DFT results

Compound	Space group	Theory	Remark	Incompressibility [GPa]
Sn2PtS4Se2	Cm	PET-OMat-S+D3(BJ) (machine-learned potential)	doubtful: it relaxed to a cell whose proportions differ from the given one's by over 8%	44
CuNi3Sn2Sb	Cm	DFT-r2SCAN	-	112